First-principles data

formula & symmetry & theory & formation energy per atom [eV/atom] \\
\hline
BaTa3Zn5 & #64 & r2SCAN meta-GGA & -0.14 \\
AgNbO3 & C2/m & r2SCAN meta-GGA & -2.10 \\
CrNb14N15 & #189 & r2SCAN meta-GGA & -1.28 \\
Sc2V3Sb4 & P-1 & r2SCAN+rVV10 & -0.62 \\
NbMo2Mn2C & #92 & r2SCAN meta-GGA & -0.10 \\
Mg2GeO4 & Fd-3m & r2SCAN meta-GGA & -2.57 \\
Y2MoN4 & #227 & r2SCAN meta-GGA & -1.20 \\
CsSrI3 & #62 & r2SCAN meta-GGA & -1.91 \\
YBiCoO6 & P-1 & r2SCAN+U+rVV10 & -1.80 \\
CrNb11O12 & #139 & r2SCAN meta-GGA & -2.18 \\
Y9C & Cmcm & r2SCAN meta-GGA & -0.10 \\
Zn2MoO5 & C2/m & r2SCAN meta-GGA & -1.86 \\
CoGaSb2 & #8 & r2SCAN+rVV10 & -0.01 \\
CuGa2Si2 & R-3m & r2SCAN meta-GGA & -0.01 \\
BiInNbTe5 & #1 & r2SCAN+rVV10 & -0.38 \\
Cu3SiTe & R-3m & r2SCAN+rVV10 & 0.19 \\